Simulation summary

orthorhombic La5Co2Sn (Fmmm) / PBEsol / cell length a: 11.04 angstrom / b: 11.05 angstrom / unit-cell edge length c: 13.77 angstrom
rhombohedral Mg2Cd3S4Te (11-20) surface (R3m), film thickness 8.3 Å / r²SCAN+rVV10 / E_surf: 0.52 J m-2
TaWIr6 (P-6m2), neutral Ir vacancy (site 1 of 2), 24-atom cell / PBEsol / DOS near EF (about ±0.4 eV): 0.484 states/eV per atom
TaMo2C, slab cut parallel to the (11-20) plane, ~8 Å thick, indexed on the ordered crystal's axes, outermost Mo replaced by V / PBEsol / average distance from each atom to its closest neighbor: 2.195 angstrom / separation of the outermost nuclei along the surface normal: 5.998 angstrom / separation between a replacement atom and the closest atom in the rest of the thin film: 1.976 angstrom
orthorhombic B4N3P (Amm2), neutral P_B center (next to 2 N), periodic cell with 64 atoms / PBEsol / calculated widest band gap in the vicinity of the Fermi level: 0.364 eV / calculated energy separation between the highest filled and lowest empty states: 0.364 eV
scheelite CaWO4 / MACE-MPA-0 (machine-learned potential) / elastic stiffness c44: 14.42 GPa / νH: 0.412 / longitudinal wave speed cL in a polycrystal: 3.850 km/s / vt (polycrystal): 1.487 km/s / Debye characteristic temperature from elastic data: 209.7 K; vs experiment: C44 = 34 GPa (single crystal, 293 K), Poisson's ratio = 0.29, longitudinal speed of sound = 4.697 km/s (tetragonal, 293 K, Hill average of measured adiabatic single-crystal elastic constants), transverse speed of sound = 2.465 km/s (tetragonal, 295 K, Hill average of single-crystal elastic constants), Debye temperature = 355 K
tetragonal Ca2CoC (I-42d), Ba_Ca center, 1 of 12 replaced / HSE06 / DOS near EF (about ±0.4 eV): 0.493 states/eV per atom
r-TiAl2 / optB88-vdW / DOS near EF (about ±0.4 eV): 0.458 states/eV per atom